Ce3Pt3Sb4 (I-43d): theory against experiment

Band gap. Calculations give 0.80 eV with HSE06, 0.36 eV with r²SCAN+rVV10 and 0.35 eV with r²SCAN. Measurements give 0.08 eV.